At the HSE06 level, a Pt dopant on an Au site in Ni-Au-In compound NiAu₂In (space group P4/mmm) (1 of 16 replaced) shows a substitution energy of -0.70 eV.
According to rVV10, a Pb dopant on a Se site (site 2 of 2) in GaSe (gallium selenide) (space group P6̄m2) (1 of 16 replaced) (remark: doubtful) has a substitution energy of 2.39 eV.
According to r2SCAN, a Ti dopant on a Ta site in TaNb₂VN₄ (tantalum niobium vanadium nitride) (space group Pmm2) (1 of 4 replaced) has a substitution energy of -0.52 eV.
According to r2SCAN, an As dopant on a P site (4-fold site) in Sr₂Cu₄GeP₃ (space group P4̄m2) (1 of 12 replaced) has a substitution energy of -0.06 eV.